Computed values

Calculations on a shorted capacitor of polar (Pca21) Hf0.5Zr0.5O2 (111) between Ru(0001) electrodes (6 cation planes thick, ordered alloy, hcp Ru strained to fit the film, abrupt single-domain model, polarization counted from cubic fluorite, with 1/2 O added and 1/2 H added for each outermost cation at its top interface) with RPBE on r2SCAN+rVV10 geometries (remark: not checked against measurements) yield a difference between the polarities in the two interfaces' mean electron barrier (polarized up minus down) of 0.10 eV and an energy difference between the polarities (polarized up minus down) of -0.25 J/m².
Calculations on a shorted capacitor of polar (Pca21) Hf0.5Zr0.5O2 (001) between Mo(110) electrodes (8 cation planes thick, ordered alloy, bcc Mo strained to fit the film, abrupt single-domain model, polarization counted from cubic fluorite, with 1 O added for each outermost cation at its top interface) with LDA on r2SCAN+rVV10 geometries (remark: not checked against measurements) yield a difference between the polarities in the two interfaces' mean electron barrier (polarized up minus down) of -0.07 eV and an energy difference between the polarities (polarized up minus down) of -0.35 J/m².
Calculations on a shorted metal-ferroelectric-metal structure of Pca2_1 Hf0.5Zr0.5O2(001) with Ti-terminated TiN(111) as top and bottom electrodes (8 cation planes thick, ordered alloy, rock-salt TiN strained to fit the film, abrupt single-domain model, polarization counted from cubic fluorite, with Ti in place of all the outermost cations at its top interface) with RPBE on r2SCAN+rVV10 geometries (remark: not checked against measurements; sensitive to spin) yield a difference between the polarities in the two interfaces' mean electron barrier (polarized up minus down) of -0.11 eV.